First-principles data

With r²SCAN+rVV10, we obtain for a free-standing (010) film of 6 cation layers cut from monoclinic (P21/c) ZrO2 (with 2 × (O added as a peroxide) on each face per 27 Å² cell) (remark: not checked against measurements) a mean effective coordination number CN_eff for cation plane 1 from the top surface and its counterpart from the bottom surface of 8.0, a mean effective coordination number CN_eff for cation plane 2 from the top surface and its counterpart from the bottom surface of 6.8 and a mean effective coordination number CN_eff for cation plane 3 from the top surface and its counterpart from the bottom surface of 6.6.

With r²SCAN+rVV10, we obtain for a free-standing (-101) film of 8 cation layers cut from monoclinic (P21/c) HfO2 (bare) (remark: not checked against measurements) a mean effective coordination number CN_eff for cation plane 1 from the top surface and its counterpart from the bottom surface of 5.0, a mean effective coordination number CN_eff for cation plane 2 from the top surface and its counterpart from the bottom surface of 6.8, a mean effective coordination number CN_eff for cation plane 3 from the top surface and its counterpart from the bottom surface of 6.7 and a mean effective coordination number CN_eff for cation plane 4 from the top surface and its counterpart from the bottom surface of 6.8.

With r²SCAN+rVV10, we obtain for a vacuum-separated Hf0.5Zr0.5O2 (111) slab containing 5 cation layers and constructed from the monoclinic structure (space group P21/c) (interleaved Hf and Zr planes, each face modified by 1 replacement(s) of one O with 2 F per 49 Å² cell) (remark: not checked against measurements) a layer-resolved ECoN, cation layer 1 from the higher-E_vac surface of 5.8, a layer-resolved ECoN, cation layer 2 from the higher-E_vac surface of 6.7, a layer-resolved ECoN, cation layer 3 from the higher-E_vac surface of 6.7, a layer-resolved ECoN, cation layer 4 from the higher-E_vac surface of 6.7 and a layer-resolved ECoN, cation layer 5 from the higher-E_vac surface of 5.8.